Calculated properties

1. YRe2SiC in Cmcm, +1% uniaxial strain along [001]: r²SCAN computed band gap 0.00 eV